CuAl2 (space group I4/mcm), N migration by the interstitial mechanism, in the fastest direction, along [001], under 1 bar each of NH3 and H2, as if the solution stayed dilute and no compound formed / PBEsol + harmonic transition-state theory on rescaled r2SCAN geometries and vibrations (remark: not checked against measurements; beyond the dilute limit, so only a formal value) / log10 permeability in atoms/(m·s) at 100 °C 7.8 / log10 permeability in atoms/(m·s) at 400 °C 15.0 / log10 permeability in atoms/(m·s) at 800 °C 18.5
Ru (space group P6_3/mmc), Br diffusing interstitially, parallel to the (001) plane, where diffusion is fastest, p(Br2) = 1 bar, dilute limit, compound formation neglected / r2SCAN+rVV10 + harmonic transition-state theory on rescaled r2SCAN geometries and vibrations (remark: not checked against measurements; the small cell strains the interstitial, raising its energy; the small cell strains the saddle, raising its energy) / log10 permeability in atoms/(m·s) at 100 °C -120.1 / log10 permeability in atoms/(m·s) at 400 °C -58.9 / log10 permeability in atoms/(m·s) at 800 °C -30.5